Computed values

formula; system; theory; remark; position of the 0/-1 charge transition level relative to the valence-band maximum of 4H-SiC [eV]; position of the 0/-2 charge transition level relative to the valence-band maximum of 4H-SiC [eV]; position of the -1/-2 charge transition level relative to the valence-band maximum of 4H-SiC [eV]
regular C-C bond site near the 4H-SiC/SiO2 interface (polar (0001)/(000-1) faces, model 4); 1.1 Å into the 4H-SiC from interface 1, the Si face, (0001), of 4H-SiC against SiO2, at a site bonded to 1 C + 3 Si; HISS; "one site in one model; one charge is only metastable; the same calculation in HSE06 missed its lab check"; 4.68; 4.43; 4.19